DFT results

Q: What does detailed balance with unit sticking on r²SCAN+rVV10//rev-vdW-DF2 give for SiBrI3 adsorbed on Si-terminated ZrSi2(021) (axes c < a < b) (remark: the same calculation in rev-vdW-DF2 missed its lab check on binding energies; an adsorbed state has a lower form, perhaps behind a barrier; some starts fell apart, so it may be short-lived)?
A: The log10 k_des(200 °C) in s⁻¹ is 9.7, the log10 k_des(300 °C) in s⁻¹ is 10.9 and the log10 k_des(400 °C) in s⁻¹ is 11.6.

Task: estimate the detailed balance with unit sticking on r²SCAN+rVV10//rev-vdW-DF2 result for atomic Cl adsorbed on Al-terminated D023-ZrAl3(110) (remark: the same calculation in rev-vdW-DF2 missed its lab check on binding energies).
Answer: log10 k_des(200 °C) in s⁻¹ -29.8, log10 k_des(300 °C) in s⁻¹ -22.1 and log10 k_des(400 °C) in s⁻¹ -16.7

Q: What does detailed balance with unit sticking on optB88-vdW//rev-vdW-DF2 give for the CHCF adsorbate on Ir(100) (remark: the same calculation in rev-vdW-DF2 missed its lab check on binding energies)?
A: The log10 k_des(200 °C) in s⁻¹ is -27.7, the log10 k_des(300 °C) in s⁻¹ is -19.8 and the log10 k_des(400 °C) in s⁻¹ is -14.3.

Q: What does detailed balance with unit sticking on optB88-vdW//rev-vdW-DF2 give for Al(CH2CHCH2)(N(CH3)2)2 adsorbed on Al-terminated Ni2Al3(10-11) (remark: the same calculation in rev-vdW-DF2 missed its lab check on binding energies)?
A: The log10 k_des(200 °C) in s⁻¹ is -14.5, the log10 k_des(300 °C) in s⁻¹ is -8.1 and the log10 k_des(400 °C) in s⁻¹ is -3.7.

Q: What does detailed balance with unit sticking on optB88-vdW//rev-vdW-DF2 give for Hacac adsorbed on Al/Ru-terminated RuAl(110) (Hacac: acetylacetone (enol)) (remark: the same calculation in rev-vdW-DF2 missed its lab check on binding energies)?
A: The log10 k_des(200 °C) in s⁻¹ is 1.3, the log10 k_des(300 °C) in s⁻¹ is 4.5 and the log10 k_des(400 °C) in s⁻¹ is 6.7.

Q: What does detailed balance with unit sticking on r²SCAN+rVV10//rev-vdW-DF2 give for AlCpI2 adsorbed on Al/Cu-terminated θ-CuAl2(101) (remark: the same calculation in rev-vdW-DF2 missed its lab check on binding energies)?
A: The log10 k_des(200 °C) in s⁻¹ is -4.5, the log10 k_des(300 °C) in s⁻¹ is -0.7 and the log10 k_des(400 °C) in s⁻¹ is 1.9.

Task: estimate the detailed balance with unit sticking on r²SCAN+rVV10//rev-vdW-DF2 result for CH3OH adsorbed on Al/Cu-terminated η2-CuAl(001) (axes b < c < a) (remark: the same calculation in rev-vdW-DF2 missed its lab check on binding energies).
Answer: log10 k_des(200 °C) in s⁻¹ 5.1, log10 k_des(300 °C) in s⁻¹ 7.0 and log10 k_des(400 °C) in s⁻¹ 8.2

Q: What does detailed balance with unit sticking on rev-vdW-DF2 give for CH2CHCCH adsorbed on Si/Ti-terminated C54-TiSi2(131) (axes a < b < c) (remark: this method missed its lab check on binding energies)?
A: The log10 k_des(200 °C) in s⁻¹ is -18.4, the log10 k_des(300 °C) in s⁻¹ is -11.8 and the log10 k_des(400 °C) in s⁻¹ is -7.3.

Q: What does detailed balance with unit sticking on optB88-vdW//rev-vdW-DF2 give for adsorbed AlI3 on Al-terminated NiAl(100) (remark: the same calculation in rev-vdW-DF2 missed its lab check on binding energies; some starts fell apart, so it may be short-lived)?
A: The log10 k_des(200 °C) in s⁻¹ is -16.6, the log10 k_des(300 °C) in s⁻¹ is -10.9 and the log10 k_des(400 °C) in s⁻¹ is -6.9.

Q: What does detailed balance with unit sticking on rev-vdW-DF2 give for Al(Me-amd)(CH3)2* on Ru(10-15) (Me-amd: N,N'-dimethylacetamidinate) (remark: this method missed its lab check on binding energies; some starts fell apart, so it may be short-lived)?
A: The log10 k_des(400 °C) in s⁻¹ is -1.5.

Q: What does detailed balance with unit sticking on r²SCAN+rVV10//rev-vdW-DF2 give for BH2N(C(CH3)(NCH(CH3)2))(CH(CH3)2) adsorbed on Cu(111) (remark: the same calculation in rev-vdW-DF2 missed its lab check on binding energies; a lower, chelated state may have been missed)?
A: The log10 k_des(200 °C) in s⁻¹ is 2.7.

Q: What does detailed balance with unit sticking on rev-vdW-DF2 give for CH3C(CH2)NH2 adsorbed on Pt(111) (remark: this method missed its lab check on binding energies)?
A: The log10 k_des(200 °C) in s⁻¹ is -1.9, the log10 k_des(300 °C) in s⁻¹ is 1.8 and the log10 k_des(400 °C) in s⁻¹ is 4.3.